Computed values

With HSE06+D3, we obtain for chlorogermane [Cmc2₁] a volume of 17.0 Å³/atom.
Calculations on Ba3 Fe2 O9 Pb1 [P3̄m1] with DFT-LDA (remark: not the ground state) yield a net moment of 0.51 μB/atom.